| Formula | Symmetry | Case | Theory | Remark | Result |
|---|---|---|---|---|---|
| Sr-Pt-Al compound SrPtAl6 | P4/mmm, #123 | platinum-site palladium (Pd_{Pt}), 1 in every 4 substituted | HSE | - | DOS within ~0.4 eV of E_F 0.243 states/eV per atom |
| CoPdNi2 | P3m1 | - | MACE-MPA-0 (machine-learned potential) | without LO-TO splitting | highest phonon wavenumber at q = 0 (without LO–TO splitting) 267 cm⁻¹ |
| HgCd5S3Se3 | Cm, #8 | - | GGA-PBEsol | - | effective mass of electrons 0.06 mₑ |
| thallium zirconium selenide (Tl2ZrSe3) | P2_1/m, #11 | (010) facet, film 8.0 angstroms in thickness | HSE | - | E_vac − E_CBM 3.24 eV |
| NbIr2Co | P4/mmm | - | vdW-DF3-opt1 | - | DOS within ~0.4 eV of E_F 0.635 states/eV per atom |
| Hf2Si | P-62m | (10-10) surface, 12.5 Å film | HSE | - | E_vac − E_F 3.87 eV |
| Ru3Co2Ni2 | Cm | (010) surface, 5.1 Å film | GGA-PBEsol | - | DOS within ~0.2 eV of E_F 1.600 states/eV per atom; spin polarisation of the electronic states near the Fermi level -11.78 %; maximum atom-resolved spin moment 1.621 μ_B |
| BaSe2S | P-421m | (100) surface, 3.5 Å film | GGA-PBEsol | - | ionization energy 4.31 eV |